CrRh2Pt (P4/mmm), Pd substituting for Rh, 1 in 16 | r2SCAN | lattice constant a: 3.822 Å | lattice constant c: 3.825 Å | mean distance from the doped site to its 12 nearest neighbours: 2.723 Å | change in volume per atom: 0.380 %
Ga5P4Sb (Cm) | r2SCAN | lattice constant a: 13.08 Å | lattice constant b: 3.948 Å | lattice constant c: 9.672 Å
Ga<sub>2</sub>ZnAuSc<sub>4</sub> (R-3m), lithium atom occupying a zinc lattice site, 1 in 4 | r2SCAN | lattice constant a: 4.747 Å | lattice constant c: 23.30 Å | mean distance from the doped site to its 8 nearest neighbours: 2.951 Å | change in volume per atom: 0.385 %
Al<sub>8</sub>MoW<sub>2</sub> (C2/m), mercury atom occupying an aluminum lattice site (next to 7 Al and 5 W), 1 in 24 | r2SCAN | lattice constant a: 9.190 Å | lattice constant b: 3.682 Å | lattice constant c: 9.998 Å | mean distance from the doped site to its 12 nearest neighbours: 2.849 Å | change in volume per atom: 1.128 %